compound & case & functional & remark & result \\
\hline
baddeleyite (ZrO$_2$) & pair made of N on the O site and Si on the Zr site, charge -1, on the O site with 4 Zr at 2.15 to 2.27 Å, atom: N with 1 Si at 1.75 Å and 3 Zr at 2.25 to 2.34 Å, part of the defect & r2SCAN ΔSCF & such values missed their lab check & core-level N 1s binding-energy shift (relative to N on O's site at charge -1) 0.58 eV; initial-state part of the N 1s shift (relative to N on O's site at charge -1) 0.40 eV; final-state (screening) part of the N 1s shift (relative to N on O's site at charge -1) 0.18 eV \\
C-doped Σ5 (310)[001] symmetric tilt grain boundary of bcc W & most stable site, one solute atom per 0.79 nm² & r2SCAN & - & shortest C-W distance from the solute 2.24 Å; Bader charge of the C solute -1.60 e; Voronoi volume of the C solute 10.7 Å³ \\